Calculated properties

methylated amorphous SiO2 with 2.8 × 10¹⁴ Si-CH3/cm² and 1.4 × 10¹⁴ OH/cm² (SiOCH model), reaction O-H* + Ru(tmm)(CO)3 → O-Ru(CO)3(tmm·H)* (Ru(tmm)(CO)3 = tricarbonyl(trimethylenemethane)ruthenium) at a full inhibitor layer of (dimethylamino)dimethyl(octyl)silane (bound by SiMe2(nOct)(NMe2) + H* → SiC10H23* + C2H7N; 0.7 per nm²), 1.45 nm² cell, gas at 10 Pa | transition-state theory on rev-vdW-DF2//r2SCAN+rVV10 (remark: not checked against measurements; one patch of a glass that a learned potential made; the product can fall back, so it assumes a further step that takes 1 s; the slab may have a lower form; with estimated vibrations) | log10(r_net / s⁻¹) per site at 150 °C, competing reactions neglected -31.9 | log10(r_net / s⁻¹) per site at 250 °C, competing reactions neglected -28.5 | log10(r_net / s⁻¹) per site at 350 °C, competing reactions neglected -26.2